Compound  System  Method  Remark  Bonded C–H distance [Å]  C-C bond distance [Å]  Bonded C–P distance [Å]  Height relative to the topmost heavy atom of the surface before adsorption [Å]
hydroxylated monoclinic ZrO2(-111), with 4.5 bridging OH per nm²  C atom (in C4H10O3P; bonded to 2 H, C and P) of reacted BuPO3H2 (split into C4H10O3P (on Zr) and H (on O)), coverage 0.75 per nm²  r2SCAN+rVV10  other products may be lower  1.09  1.53  1.79  2.8